Computed values

## orthorhombic Ti2AlGe3 (Amm2)
r²SCAN results
G: 88 GPa
Young's modulus E: 213 GPa

## hexagonal titanium arsenide (P6_3/mmc)
r²SCAN results
G: 79 GPa
Young's modulus E: 197 GPa

## rhombohedral LiMgF3 (R3c)
r²SCAN results
G: 50 GPa
Young's modulus E: 125 GPa

## KLaSi(CN2)4 (P21212)
r²SCAN results
G: 19 GPa
Young's modulus E: 50 GPa